Simulation summary

formula & symmetry & theory & mean energy of a vacancy set including the random-phase approximation correction [eV] \\
\hline
L12 CoNi3 & Pm-3m & r2SCAN with the RPA's correction & 1.63 \\
LaPt3Ga2 & P6/mmm & r2SCAN with the RPA's correction & 1.11 \\
Ta2Si & I4/mcm & r2SCAN with the RPA's correction & 2.84 \\
CsCl-type PdCa & Pm-3m & r2SCAN with the RPA's correction & 1.40 \\
orthorhombic NiGe & - & r2SCAN with the RPA's correction & 1.26 \\
Nb2Si & I4/mcm & r2SCAN with the RPA's correction & 2.87 \\
bcc Fe & Im-3m & r2SCAN with the RPA's correction & 2.10 \\
PtSrSi3 & I4mm & r2SCAN with the RPA's correction & 1.65 \\